{"formula": "Si-terminated HfSi(210) slab with SiI2OCH3 adsorbed (bulk axes b < c < a)", "xc": "rev-vdW-DF2", "length of the longest Si-I bond within the adsorbed species [Å]": 2.82}
{"formula": "SiI2CH2CHCH2 adsorbed on Ni-terminated δ-Ni2Si(100) (axes b < a < c)", "xc": "rev-vdW-DF2", "length of the longest Si-I bond within the adsorbed species [Å]": 2.85}
{"formula": "SiI3OC(CH3)(CHC(CH3)(O)) adsorption on Si-terminated CoSi2(111)", "xc": "rev-vdW-DF2", "remark": "a lower, chelated state may have been missed", "length of the longest Si-I bond within the adsorbed species [Å]": 2.47}